1. ordered AlSb0.5As0.5 in P3m1: G0W0 with spin-orbit coupling calculated band gap Eg 1.14 eV